Simulation summary

gas-phase electron-impact dissociative ionization Ru(CO)(N2) + e⁻ → N2⁺ + Ru(CO) + 2e⁻; ωB97M-V//ωB97X-D3(BJ) (remark: not checked against measurements; unsure, as CCSD(T) disagrees); thermochemical threshold energy at 0 K: 16.72 eV